gas-phase ligand exchange Ir(acac)(cod) + AlCl3 → Ir(cod)Cl + Al(acac)Cl2, acac: acetylacetonate, cod: 1,5-cyclooctadiene; ωB97X-D3(BJ); S(TS) − ΣS(isolated starting reactants) at 298 K and 1 bar for step 2 of 2 on the singlet path: -192.8 J/(mol K); zero-point part of the activation enthalpy with respect to the separated reactants in step 2 of the 2-step singlet mechanism: 3.6 kJ/mol
amorphous InGaZnO4 of low density (4.75 g/cm³), O atom (bonded to 2 In and 2 Zn; 2.86 Å from the defect) at an O vacancy holding two H (charge 0; as two H on metals; the missing O was bonded to 1 In and 3 Zn; nearest metals Zn at 1.8 Å, In at 1.9 Å, Zn at 2.0 Å, Zn at 3.2 Å and Zn at 3.2 Å); LAK on r2SCAN geometries (remark: such values missed their lab check; a learned potential made the glass; includes a lasting rearrangement of the glass); oxygen-17 quadrupolar coupling C_Q: 1.97 MHz
Si vacancy near the nitrided SiO$_{2}$/4H-SiC interfaces on both polar faces, 5.8 Å into the 4H-SiC from interface 1, the Si face, (0001), of 4H-SiC against nitrided SiO2, at a site bonded to 4 C; r2SCAN meta-GGA (remark: one site in one model; one charge is only metastable; the same calculation in HSE06 missed its lab check); thermodynamic charge-state transition energy (-2/-3) measured from the valence band top of 4H-SiC: 2.73 eV
dissociation of adsorbed Si$_{3}$H$_{8}$ into SiH$_{3}$SiHSiH$_{3}$* and H* on Si-terminated NbSi$_{2}$(10-12) bearing 7.8 CH$_{3}$O per nm², surface cell area 1.53 nm²; harmonic transition-state theory on RPBE//rev-vdW-DF2 (remark: the surface itself rearranges; an adsorbed state may be short-lived; it may split as it lands; the barrier may be too low, as DFT didn't follow the whole path; the reactant is unbound in this method, so this means little); log10 k$_{fwd}$ (s⁻¹) at 200 °C: -14.4; log10 k$_{fwd}$ (s⁻¹) at 300 °C: -9.8; log10 k$_{fwd}$ (s⁻¹) at 400 °C: -6.6